Calculated properties

## Ge2V2O7 (C2/c)
r2SCAN+U results
mass density: 4.26 g cm⁻³
formation energy ΔE_cp relative to the most competing phases: 58 meV atom⁻¹